Simulation summary

Sr2TiRuO6 (Fm-3m), neutral point defect V_Ru, 40 atoms/cell
functional: PBEsol+DMFT
largest local d moment surviving at long times in the paramagnet: 2.161 Bohr magnetons
largest instantaneous d-shell moment m_inst: 2.527 Bohr magnetons